DFT results

When a neutral missing W atom (V_W) in W₂MoCrN₄ [P6̄m2] (32-atom supercell) is calculated with PBEsol, the density of states N(E) averaged over approximately EF ± 0.4 eV is 0.501 states/eV per atom.

When La₄Hf₃ [I4/mmm] is calculated with PBEsol, the density of states N(E) averaged over approximately EF ± 0.4 eV is 1.355 states/eV per atom.

We ran PBEsol on a neutral missing Sr atom (V_Sr) in SrPd₄Ag [F4̄3m] (24-atom supercell) and found that its density of states N(E) averaged over approximately EF ± 0.4 eV is 0.616 states/eV per atom.

When CaLaGaSi [Amm2] is calculated with HSE06, the density of states N(E) averaged over approximately EF ± 0.4 eV is 0.365 states/eV per atom.

When WAl4 [P1] is calculated with HISS, the density of states N(E) averaged over approximately EF ± 0.4 eV is 0.232 states/eV per atom.

We ran r²SCAN+rVV10 on a neutral H interstitial defect (Hᵢ) in VF₃ [Pm3̄m] (32-atom supercell) and found that its density of states N(E) averaged over approximately EF ± 0.4 eV is 0.585 states/eV per atom, its spin polarisation near the Fermi level is 100 %, its total spin magnetic moment of the cell is 15 μB and its maximum spin magnetic moment on a single atom is 1.654 μB.

We ran r2SCAN on a Fe atom occupying a Co lattice site (Fe_Co) in TiCo₂P₂ [P3̄m1] (dopant: Fe, 16.7%) and found that its density of states N(E) averaged over approximately EF ± 0.4 eV is 0.721 states/eV per atom.

When Sb substituting for Ta in L12 TaCo3 [Pm-3m] (25% Sb) is calculated with HSE12s, the density of states N(E) averaged over approximately EF ± 0.4 eV is 0.327 states/eV per atom.

When a Ru atom occupying a Cu lattice site (Ru_Cu) (next to 4 Al and 4 Cu) in beta1-Cu₃Al (1 out of 24) is calculated with PBEsol, the density of states N(E) averaged over approximately EF ± 0.4 eV is 0.252 states/eV per atom.

We ran r2SCAN on a neutral W interstitial in YW4O12 [I4/mmm] (34-atom cell) and found that its density of states N(E) averaged over approximately EF ± 0.4 eV is 0.348 states/eV per atom.

We ran PBEsol on Pd₂Ag₇ [P3̄1m] (remark: doubtful) and found that its density of states N(E) averaged over approximately EF ± 0.4 eV is 0.359 states/eV per atom.

We ran PBEsol on a neutral Pd vacancy (13-fold site) in Pd4GaAl3 [R3] (32-atom cell) and found that its density of states N(E) averaged over approximately EF ± 0.4 eV is 0.289 states/eV per atom.